First-principles data

At the PET-OMAD-S (machine-learned potential) level, TiNbCN (R-3m) shows a B0 of 270 GPa.